Computed values

formula  symmetry  case  functional  remark  E_surf [J/m²]
CaGeN2  P212121  (102) surface  r2SCAN+U  -  1.61
CsBiUO6  Imma  (013) surface  DFT-r2SCAN  may be polar  0.68
cubic AgBi3PbTe3  Pm-3m  (310)-oriented surface  r2SCAN+rVV10  perhaps lowered by a distortion  0.43
orthorhombic HfN3Tm2  Immm  (130)-oriented surface  DFT-r2SCAN  -  1.45
hexagonal F3InZn  P6_3/mmc  (10-12)-oriented surface  DFT-r2SCAN  -  0.34
monoclinic NiO6V2  P2_1/c  (110)-oriented surface  r2SCAN+U  -  0.66
monoclinic AgAl4K3O8  P2_1  (10-1)-oriented surface  r2SCAN+rVV10  may be polar  1.39
monoclinic S2Sc4Se3  C2/m  (001)-oriented surface  r2SCAN+rVV10  -  0.73
tetragonal MoReSi2  P4mm  (111)-oriented surface  DFT-r2SCAN  -  2.60
orthorhombic Ba16CuGa4N16Zn3  Pmmm  (021)-oriented surface  r2SCAN+rVV10  -  0.77
Y4Al2O  I4/mmm  (001) surface  DFT-r2SCAN  -  0.78
monoclinic Br7Ge2Rb3  P2_1/c  (100)-oriented surface, different surface termination  r2SCAN+rVV10  -  0.21
Zn3Be2Te5  C2  (221) surface  DFT-r2SCAN  -  0.36
tetragonal GeS4Y5  I4/m  (130)-oriented surface  DFT-PBEsol  -  0.74
monoclinic MgN6Zr4  C2/m  (131)-oriented surface  DFT-r2SCAN  -  1.26
monoclinic B2Fe3Ni3  P2_1  (10-1)-oriented surface  DFT-r2SCAN  -  2.46